diffusion of the pair of substitutional Zn and a vacancy on Si sites along the (011) twin boundary in C54 TiSi2, with a the shortest axis and c the longest
functional: RPBE
remark: not checked against measurements
E_segr vs the same defect in bulk TiSi₂ (<0 = bound): -0.47 eV

diffusion of the pair of substitutional Cl and a vacancy on Si sites along the coherent interface of C54 TiSi2(001) with O-terminated α-quartz SiO2(0001), matched at 1:1 surface cells, rotated by 0.1°, SiO2 strained by -2.9% and -3.4%, with a the shortest axis and c the longest
functional: PBEsol
remark: the same calculation in r2SCAN missed its lab check; an idealized interface
E_segr vs the same defect in bulk TiSi₂ (<0 = bound): -3.47 eV